Calculated properties

With revTPSS, we obtain for HfNb2N3 (P2/m) (at 10 gigapascals) an electronic DOS in a window of about ±0.4 eV centered on the Fermi energy of 0.389 states/eV per atom.
With PBE, we obtain for Ta3Te4 (P63/m) an electronic DOS in a window of about ±0.4 eV centered on the Fermi energy of 0.387 states/eV per atom.
Calculations on WSn3O8 (Pmmm) (+1% biaxial strain parallel to (100), zero out-of-plane strain) with PBEsol yield an electronic DOS in a window of about ±0.4 eV centered on the Fermi energy of 0.303 states/eV per atom, an elastic strain energy of 2.044 meV/atom and an average in-plane stress (tensile positive) of 3.127 GPa.
With SCAN, we obtain for CrWB4 (P-6m2) an electronic DOS in a window of about ±0.4 eV centered on the Fermi energy of 0.329 states/eV per atom.
Calculations on Ir11Ni (P-6m2) (at 6 gigapascals) with PBE yield an electronic DOS in a window of about ±0.4 eV centered on the Fermi energy of 1.260 states/eV per atom.
Calculations on W8SiCN6 (Fmm2) (under uniaxial strain of -1% in the [100] direction) with PBEsol yield an electronic DOS in a window of about ±0.4 eV centered on the Fermi energy of 0.421 states/eV per atom, an elastic strain energy of 2.026 meV/atom and a tension-positive uniaxial stress of -5.694 GPa.
Calculations on MnTi2O4 (Imm2) with PBE yield an electronic DOS in a window of about ±0.4 eV centered on the Fermi energy of 0.496 states/eV per atom, a spin polarization near the Fermi level of 11.75 % and a highest spin moment of any atom of 4.190 μ_B.
With LDA, we obtain for Pt4S3Se5 (P3m1) (P3m1 configuration, 12% heteroatomic pairs) an electronic DOS in a window of about ±0.4 eV centered on the Fermi energy of 0.196 states/eV per atom.
With optB88-vdW, we obtain for V2Pt3SSe9 (P3m1) an electronic DOS in a window of about ±0.4 eV centered on the Fermi energy of 0.480 states/eV per atom, a spin polarization near the Fermi level of 65.69 % and a highest spin moment of any atom of 1.566 μ_B.
Calculations on HfZr5N6 (P-6m2) (+1.5% shear strain between [0001] and [1-100]) with PBE yield an electronic DOS in a window of about ±0.4 eV centered on the Fermi energy of 0.262 states/eV per atom.
With optB88-vdW, we obtain for Pd2Se3S (P21) an electronic DOS in a window of about ±0.4 eV centered on the Fermi energy of 0.265 states/eV per atom.
Calculations on Al3B3N5As (P3m1) (constrained to the Al3B3N5P lattice) with TPSS yield an electronic DOS in a window of about ±0.4 eV centered on the Fermi energy of 0.199 states/eV per atom.
Calculations on Eu3Pt4In4 (I-43m) with PBE yield an electronic DOS in a window of about ±0.4 eV centered on the Fermi energy of 1.153 states/eV per atom, a spin polarization near the Fermi level of 65.22 % and a highest spin moment of any atom of 6.774 μ_B.
Calculations on HfPtPd2Ge2 (P2/m) (under +3.6% shear between [100] and [010]) with rev-vdW-DF2 yield an electronic DOS in a window of about ±0.4 eV centered on the Fermi energy of 0.557 states/eV per atom.
With PBE, we obtain for PtNi2 (Cmcm) an electronic DOS in a window of about ±0.4 eV centered on the Fermi energy of 1.422 states/eV per atom, a spin polarization near the Fermi level of -46.59 % and a highest spin moment of any atom of 0.721 μ_B.
With PBEsol, we obtain for NbTi5O12 (C2/m) (remark: doubtful: the average over energy may be far from the value at the Fermi level itself, and can even change the other way) an electronic DOS in a window of about ±0.4 eV centered on the Fermi energy of 0.274 states/eV per atom.
With LDA, we obtain for ZrTi4Nb3N8 (R3m) (at 5 gigapascals) an electronic DOS in a window of about ±0.4 eV centered on the Fermi energy of 0.386 states/eV per atom.
Calculations on Sn2Si4CGe5 (Cm) (at 2 GPa) with PBEsol yield an electronic DOS in a window of about ±0.4 eV centered on the Fermi energy of 0.127 states/eV per atom.
Calculations on Mn2PBr (Cm) (under uniaxial strain of +1% in the [100] direction) with PBE yield an electronic DOS in a window of about ±0.4 eV centered on the Fermi energy of 0.390 states/eV per atom, a highest spin moment of any atom of 3.640 μ_B, an elastic strain energy of 0.218 meV/atom and a tension-positive uniaxial stress of 0.519 GPa.
Calculations on TaZrPt2Te8 (P2/m) with PBEsol yield an electronic DOS in a window of about ±0.4 eV centered on the Fermi energy of 0.608 states/eV per atom.
With PBE, we obtain for NbTi3O8 (C2/m) (+1.5% biaxial strain parallel to (001), zero out-of-plane strain) (remark: doubtful) an electronic DOS in a window of about ±0.4 eV centered on the Fermi energy of 0.362 states/eV per atom and a spin polarization near the Fermi level of 33.76 %.
With PBE+D3(BJ), we obtain for SnZrGe2Se8 (Pmm2) (at 4 gigapascals) an electronic DOS in a window of about ±0.4 eV centered on the Fermi energy of 0.440 states/eV per atom.
With PBE, we obtain for Mo4GaSe8 (F-43m) (+0.8% isotropic strain within the (001) plane) (remark: doubtful) an electronic DOS in a window of about ±0.4 eV centered on the Fermi energy of 0.370 states/eV per atom.
With AM05, we obtain for ZrNbSi4 (P2/c) an electronic DOS in a window of about ±0.4 eV centered on the Fermi energy of 0.274 states/eV per atom.
Calculations on W3MoS4Te4 (Pm) with r2SCAN+D3(BJ) yield an electronic DOS in a window of about ±0.4 eV centered on the Fermi energy of 0.275 states/eV per atom.
With PBEsol, we obtain for Be12Zr (I4/mmm) an electronic DOS in a window of about ±0.4 eV centered on the Fermi energy of 0.188 states/eV per atom.
Calculations on CaHgIn10 (P6/mmm) with r2SCAN yield an electronic DOS in a window of about ±0.4 eV centered on the Fermi energy of 0.456 states/eV per atom.
Calculations on Ba2MnCdO4 (P4/mmm) with optB86b-vdW+U yield an electronic DOS in a window of about ±0.4 eV centered on the Fermi energy of 0.096 states/eV per atom and a highest spin moment of any atom of 3.020 μ_B.
In the lab, CoS2 (pyrite type, Pa-3) shows an ordered moment of 0.882 μB (single crystal, for Co, 20 K, unpolarised neutron diffraction). With LDA, we obtain for CoS2 (Pa-3) (spins ferromagnetic) an electronic DOS in a window of about ±0.4 eV centered on the Fermi energy of 0.774 states/eV per atom and a highest spin moment of any atom of 0.007 μ_B.
Calculations on TaNb2WC2 (P3m1) (P3m1 configuration, 10% heteroatomic pairs) with PBE yield an electronic DOS in a window of about ±0.4 eV centered on the Fermi energy of 0.429 states/eV per atom and a relative energy vs. the P3m1 ordering with 40% heteroatomic pairs of 19.85 meV/atom.
Calculations on WMoAl10 (P312) with LAK yield an electronic DOS in a window of about ±0.4 eV centered on the Fermi energy of 0.164 states/eV per atom.
Calculations on Ir2PtCuAl8 (C222) with PBE yield an electronic DOS in a window of about ±0.4 eV centered on the Fermi energy of 0.422 states/eV per atom.